First-principles data

With PBEsol on rescaled r2SCAN geometries, we obtain for an unsupported 0.4-nm-thick nanosheet with (010) faces, made of Ru$_{2}$Si (space group #62) (2-atomic-layer film with current flowing along [001] at 300 K) (remark: not checked against measurements; very sensitive to the Fermi level) a G$_{ball}$/W (ΔE$_{F}$ = -0.2 eV) of 3.28 G₀/nm, a G$_{ball}$/W (ΔE$_{F}$ = -0.1 eV) of 2.46 G₀/nm, a G$_{ball}$/W (ΔE$_{F}$ = +0.1 eV) of 3.06 G₀/nm and a G$_{ball}$/W (ΔE$_{F}$ = +0.2 eV) of 4.38 G₀/nm.
With PBEsol on rescaled r2SCAN geometries, we obtain for a free-standing 1.77 nm thick (001) film of NbAs (space group I41md) (12 atomic layers, unlike faces with the top one Nb-terminated, with 8.3 N atoms/nm² adsorbed in an ordered layer on the top face, 300 K, current along the less conductive in-plane <100> axis) (remark: not checked against measurements) a G$_{ball}$/W (ΔE$_{F}$ = -0.2 eV) of 9.28 G₀/nm, a G$_{ball}$/W (ΔE$_{F}$ = -0.1 eV) of 8.44 G₀/nm, a G$_{ball}$/W (ΔE$_{F}$ = +0.1 eV) of 5.28 G₀/nm and a G$_{ball}$/W (ΔE$_{F}$ = +0.2 eV) of 3.97 G₀/nm.
Calculations on an unsupported 1.81-nm-thick nanosheet with (110) faces, made of MoSi$_{2}$ (molybdenum disilicide) (space group #139) (thickness: 8 atomic layers, top-side adsorbate: ordered N at 5.6 atoms/nm², temperature: 300 K, transport direction: [1$\bar{1}$$\bar{1}$]) with PBEsol on rescaled r2SCAN geometries (remark: not checked against measurements) yield a G$_{ball}$/W (ΔE$_{F}$ = -0.2 eV) of 4.14 G₀/nm, a G$_{ball}$/W (ΔE$_{F}$ = -0.1 eV) of 4.41 G₀/nm, a G$_{ball}$/W (ΔE$_{F}$ = +0.1 eV) of 5.55 G₀/nm and a G$_{ball}$/W (ΔE$_{F}$ = +0.2 eV) of 5.64 G₀/nm.
With DFT (PBEsol), we obtain for an unsupported 0.8-nm-thick nanosheet with (110) faces, made of CoAl (cobalt aluminide) (space group #221) (thickness: 4 atomic layers, top-side adsorbate: ordered N at 8.9 atoms/nm², temperature: 300 K, transport direction: [001]) (remark: not checked against measurements; the adsorbed layer is unstable against desorbing as molecules) a ballistic conductance per unit width of 5.68 G₀/nm, an area-normalized ballistic conductance of 0.551 ×10¹⁵ S/m², a ballistic conductance per unit area normalised by its bulk value of 1.13, an electrical conductivity normalized to the bulk value for the same constant relaxation time of 0.546 and a ballistic conductance normalized to the clean-film value in the same crystallographic direction of 0.597.
With RPBE on rescaled r2SCAN geometries, we obtain for an unsupported 0.77-nm-thick nanosheet with (100) faces, made of NiSi (nickel monosilicide) (space group #62) (12 atomic layers, Si termination top and bottom, bulk-truncated d$_{12}$(Si–Ni) = 0.87 Å, ordered O adatoms (5.4 nm⁻²) on the top face only, 300 K, I ∥ [010]) (remark: not checked against measurements) a G$_{ball}$/W (ΔE$_{F}$ = -0.2 eV) of 6.64 G₀/nm, a G$_{ball}$/W (ΔE$_{F}$ = -0.1 eV) of 7.03 G₀/nm, a G$_{ball}$/W (ΔE$_{F}$ = +0.1 eV) of 5.78 G₀/nm and a G$_{ball}$/W (ΔE$_{F}$ = +0.2 eV) of 5.80 G₀/nm.
Calculations on an unsupported 0.51-nm-thick nanosheet with (10$\bar{1}$0) faces, made of WC (tungsten carbide) (space group #187) (asymmetric slab of 4 atomic layers, C-terminated top surface, T = 300 K, transport along [0001]) with PBEsol on rescaled r2SCAN geometries (remark: not checked against measurements; functionals differ widely on its moments) yield a ballistic conductance per unit width of 8.62 G₀/nm, an area-normalized ballistic conductance of 1.33 ×10¹⁵ S/m², a ballistic conductance per unit area normalised by its bulk value of 5.42, an electrical conductivity normalized to the bulk value for the same constant relaxation time of 3.54 and a fraction of the ballistic conductance carried by the more conductive spin channel of 55 %.
With PBEsol on rescaled r2SCAN geometries, we obtain for a free-standing 1.19 nm thick (10-10) film of Os (space group P63/mmc) (10 atomic layers, both faces Os-terminated and cut 0.79 Å above the next layer, 300 K, current along [1-210]) (remark: not checked against measurements; functionals differ widely on its moments) a G$_{ball}$/W (ΔE$_{F}$ = -0.2 eV) of 18.6 G₀/nm, a G$_{ball}$/W (ΔE$_{F}$ = -0.1 eV) of 20.1 G₀/nm, a G$_{ball}$/W (ΔE$_{F}$ = +0.1 eV) of 19.4 G₀/nm and a G$_{ball}$/W (ΔE$_{F}$ = +0.2 eV) of 19.9 G₀/nm.
With DFT (r2SCAN), we obtain for an unsupported 0.72-nm-thick nanosheet with (100) faces, made of Cu (copper) (space group #225) (thickness: 4 atomic layers, top-side adsorbate: ordered F at 7.8 atoms/nm², temperature: 300 K, transport direction: [011]) (remark: not checked against measurements) a ballistic conductance per unit width of 5.81 G₀/nm, an area-normalized ballistic conductance of 0.629 ×10¹⁵ S/m², a ballistic conductance per unit area normalised by its bulk value of 0.536, an electrical conductivity normalized to the bulk value for the same constant relaxation time of 0.370 and a ballistic conductance normalized to the clean-film value in the same crystallographic direction of 0.513.
With DFT (r2SCAN), we obtain for an unsupported 1.1-nm-thick nanosheet with (111) faces, made of Rh (rhodium metal) (space group #225) (thickness: 5 atomic layers, top-side adsorbate: ordered N at 8 atoms/nm², temperature: 300 K, transport direction: [10$\bar{1}$]) (remark: not checked against measurements; magnetic here, unlike the bulk, perhaps spuriously; functionals differ widely on its moments; the adsorbed layer is unstable against desorbing as molecules) a ballistic conductance per unit width of 22.2 G₀/nm, an area-normalized ballistic conductance of 1.56 ×10¹⁵ S/m², a ballistic conductance per unit area normalised by its bulk value of 0.676, an electrical conductivity normalized to the bulk value for the same constant relaxation time of 0.433, a percentage of ballistic conductance carried by majority-spin electrons of 47 % and a ballistic conductance normalized to the clean-film value in the same crystallographic direction of 0.883.
Calculations on an unsupported 1.11-nm-thick nanosheet with (100) faces, made of W (tungsten) (space group #229) (7-atomic-layer film with current flowing along [001] at 300 K) with DFT (r2SCAN) (remark: not checked against measurements; the relaxation wasn't fully converged; magnetic here, unlike the bulk, perhaps spuriously; functionals differ widely on its moments) yield a ballistic conductance per unit width of 13.1 G₀/nm, an area-normalized ballistic conductance of 0.911 ×10¹⁵ S/m², a ballistic conductance per unit area normalised by its bulk value of 1.04, an electrical conductivity normalized to the bulk value for the same constant relaxation time of 0.595 and a percentage of ballistic conductance carried by majority-spin electrons of 55 %.
Calculations on an unsupported 1.11-nm-thick nanosheet with (100) faces, made of IrSi (iridium monosilicide) (space group #62) (12 atomic planes, Si termination top and bottom, bulk-truncated d$_{12}$(Si–Ir) = 1.00 Å, 300 K, I ∥ [001]) with PBEsol + non-self-consistent spin-orbit coupling on rescaled r2SCAN geometries (remark: not checked against measurements) yield a ballistic conductance per unit width of 6.90 G₀/nm, an area-normalized ballistic conductance of 0.484 ×10¹⁵ S/m², a ballistic conductance per unit area normalised by its bulk value of 1.55 and an electrical conductivity normalized to the bulk value for the same constant relaxation time of 1.43.
With RPBE on rescaled r2SCAN geometries, we obtain for an unsupported 0.63-nm-thick nanosheet with (100) faces, made of Mo (molybdenum) (space group #229) (thickness: 4 atomic layers, top-side adsorbate: ordered Cl at 10.1 atoms/nm², temperature: 300 K, transport direction: [011]) (remark: not checked against measurements; the adsorbed atoms are so close that they probably repel and overlap) a ballistic conductance per unit width of 5.39 G₀/nm, an area-normalized ballistic conductance of 0.658 ×10¹⁵ S/m², a ballistic conductance per unit area normalised by its bulk value of 0.563 and an electrical conductivity normalized to the bulk value for the same constant relaxation time of 0.337.